First-principles data

V_O near the a-HfO<sub>2</sub>/a-InGaZn<sub>4</sub>O<sub>7</sub> interface, a-HfO<sub>2</sub> side, 1.8 Å from interface 1, site with 3 Hf nearest neighbors; DFT-HSE06 (remark: one site in one model; shallow levels aren't counted; the defect moves or rebonds away from this site; a lower structure may be missing); q for E<sub>VBM</sub> ≤ E<sub>F</sub> ≤ E<sub>CBM</sub> in a-InGaZn<sub>4</sub>O<sub>7</sub>: 2 e
O-deficient site (V_O) with added H close to the a-Al<sub>2</sub>O<sub>3</sub>/a-InGaZn<sub>4</sub>O<sub>7</sub> interface, 0.2 Å into the a-InGaZn<sub>4</sub>O<sub>7</sub> from interface 2; DFT-r2SCAN (remark: one site in one model; shallow levels aren't counted; the passivant doesn't stay bonded at the defect; includes a wider rearrangement of the stack); q for E<sub>VBM</sub> ≤ E<sub>F</sub> ≤ E<sub>CBM</sub> in a-InGaZn<sub>4</sub>O<sub>7</sub>: 3 e